First-principles data

Si4Sn3Ge [P-43m]
functional: GGA-PBEsol
mean density of states in a window of roughly ±0.2 eV centred on EF: 0.022 states/eV per atom

IrCo2Ni [P4/mmm], at 4 GPa
functional: GGA-PBEsol
mean density of states in a window of roughly ±0.2 eV centred on EF: 1.472 states/eV per atom
mean Fermi speed: 2.624 10⁵ m/s
spin polarization around the Fermi energy: -35.70 %
maximum local spin moment: 1.627 μ_B

CoSi [Pmmn]
functional: GGA-PBEsol
mean density of states in a window of roughly ±0.2 eV centred on EF: 0.721 states/eV per atom
mean Fermi speed: 2.640 10⁵ m/s
spin polarization around the Fermi energy: 13.92 %
maximum local spin moment: 0.357 μ_B

KNi2Se2 [I4/mmm]
functional: PW91
mean density of states in a window of roughly ±0.2 eV centred on EF: 1.117 states/eV per atom

Hf6CoBi2 [P-62m], under biaxial strain of +3% in the (0001) plane
functional: MS2
mean density of states in a window of roughly ±0.2 eV centred on EF: 0.663 states/eV per atom

CoCuAl2 [Cmme], under biaxial strain of +1.5% in the (001) plane
functional: LDA (VWN)
mean density of states in a window of roughly ±0.2 eV centred on EF: 0.129 states/eV per atom

TiCoGe2 [Pmn21]
functional: DFT-LDA
mean density of states in a window of roughly ±0.2 eV centred on EF: 0.595 states/eV per atom

Ti [Im-3m]
functional: PBE+D3(BJ)-ATM+SOC
mean density of states in a window of roughly ±0.2 eV centred on EF: 2.152 states/eV per atom
mean Fermi speed: 3.094 10⁵ m/s

CoCuAl [F-43m], under biaxial strain of +1.5% in the (111) plane
functional: DFT-LDA
mean density of states in a window of roughly ±0.2 eV centred on EF: 1.022 states/eV per atom
mean Fermi speed: 2.588 10⁵ m/s
spin polarization around the Fermi energy: -39.13 %
maximum local spin moment: 0.593 μ_B

LiSn3O4 [Cmmm], at 20 GPa
functional: GGA-PBE
mean density of states in a window of roughly ±0.2 eV centred on EF: 0.258 states/eV per atom

B2 ScCu [Pm-3m]
functional: r²SCAN
mean density of states in a window of roughly ±0.2 eV centred on EF: 0.651 states/eV per atom
mean Fermi speed: 5.240 10⁵ m/s

PdTaNbS6, two-dimensional (2D) nanosheet, both in-plane lattice constants changed by +2%
functional: GGA-PBE
mean density of states in a window of roughly ±0.2 eV centred on EF: 0.150 states/eV per atom